Calculated properties

## (101)-oriented triclinic Sr3AuZr4(AsO4)8 surface (space group #1)
PBEsol results
remark: may be polar
surface formation energy: 0.47 J/m2

## (211)-oriented Pr2Zr2O7 pyrochlore surface
r2SCAN results
surface formation energy: 1.83 J/m2

## BaMg3Cd12Te16 (space group I-43m), (100) surface
r2SCAN results
surface formation energy: 0.47 J/m2

## (331)-oriented elpasolite Cs2AgBiCl6 surface
r2SCAN+rVV10 results
remark: perhaps lowered by a distortion
surface formation energy: 0.31 J/m2

## (010)-oriented monoclinic La2MgGeO6 surface (space group #14)
r2SCAN results
surface formation energy: 1.36 J/m2

## (130)-oriented orthorhombic Hf3GaN surface (space group #63)
r2SCAN results
surface formation energy: 1.85 J/m2

## (061)-oriented orthorhombic ZnGa surface (space group #63)
r2SCAN results
surface formation energy: 0.57 J/m2

## (111)-oriented orthorhombic V20Si4C7P surface (space group #35)
r2SCAN results
surface formation energy: 2.99 J/m2

## Y3AlO (space group Pm-3m), (221) surface
r2SCAN+rVV10 results
surface formation energy: 1.41 J/m2

## pyrochlore Lu2Ge2O7 (space group Fd-3m), (331) surface
r2SCAN results
remark: may be polar
surface formation energy: 1.67 J/m2

## Tl2Ag2GeTe4 (space group Ibam), (112) surface
r2SCAN results
surface formation energy: 0.21 J/m2

## (11-20)-oriented rhombohedral Ca3PdCu surface (space group #146)
r2SCAN results
surface formation energy: 0.70 J/m2

## Cd3In2Se6 (space group R3), (11-20) surface
r2SCAN+rVV10 results
surface formation energy: 0.46 J/m2

## YMg8Cu4 (space group I4/mmm), (211) surface
r2SCAN results
surface formation energy: 1.03 J/m2

## InAs2Te (space group P4/mmm), (101) surface
r2SCAN+rVV10 results
surface formation energy: 0.14 J/m2

## (210)-oriented tetragonal Sc5Te4 surface (space group #87)
r2SCAN results
surface formation energy: 0.45 J/m2

## ErVO4 (space group I41/a), (001) surface
r2SCAN+rVV10 results
surface formation energy: 1.09 J/m2

## Fe2Co5Ga (space group Pbam), (041) surface
r2SCAN results
surface formation energy: 2.05 J/m2

## (111)-oriented triclinic Ag16Cu8PtO4(PO4)7 surface (space group #1)
r2SCAN results
remark: may be polar
surface formation energy: 0.45 J/m2

## (102)-oriented orthorhombic ordered Sr0.5Ca0.5O surface (space group #62)
r2SCAN results
surface formation energy: 0.92 J/m2

## (321)-oriented cubic Sr3Au4Al4 surface (space group #217)
PBEsol results
surface formation energy: 0.93 J/m2

## (010)-oriented monoclinic Hf3TiSn4O12 surface (space group #6)
r2SCAN results
surface formation energy: 1.09 J/m2

## (100)-oriented FeAl2O4 spinel surface
r2SCAN results
surface formation energy: 1.42 J/m2

## (112)-oriented tetragonal Pd5PtSi surface (space group #123)
r2SCAN results
surface formation energy: 1.54 J/m2